Computed values

| Compound | Symmetry | Case | Theory | Volume [Å³ per atom] |
|---|---|---|---|---|
| HfPt3Zn2 | P4/mmm | - | GGA-PBEsol | 15.0 |
| FeB-type ZrGe | - | at 4 GPa | optB86b-vdW | 18.3 |